Formula; Space group; Functional; Result
orthorhombic strontium bromate; Fdd2; G0W0 with spin-orbit coupling; theoretical band gap 7.48 eV
tetragonal Fe2 P2 Sr1; I4/mmm; r2SCAN+rVV10; formation energy -0.80 eV per atom
cubic Ag1 Co1 Cs2 F6; Fm3̄m; r2SCAN+rVV10; formation energy -2.44 eV per atom
LiInGe2Se4; C2/m; r2SCAN, of the electrons alone, at long wavelengths; "birefringence 0.186; refractive index 3.825"
monoclinic LiWO₃(OH)·H₂O; P2₁; r2SCAN+rVV10; formation energy -1.78 eV per atom
KLa2CuTeS3; R3m; r2SCAN; net magnetic moment 0.00 μB per atom
tetragonal Be1 Cu1 Si1; P4/nmm; r2SCAN; "density 4.82 g/cm³; energy above competing phases 198 meV/atom; cohesive energy 4.01 eV/atom; states at Fermi level 0.22 per eV per atom"
orthorhombic Al1 Pd2; Pnma; r2SCAN; formation energy -0.83 eV per atom